Crystal & Symmetry & Theory & Result \\
\hline
GeO4Ti & Cmmm, no. 65 & LDA+U & cell volume per atom 9.9 Å3/atom \\
CGeV2 & P6_3/mmc, no. 194 & hybrid DFT (HSE06) & density of states within about 0.2 eV of the Fermi energy 0.412 states/eV per atom \\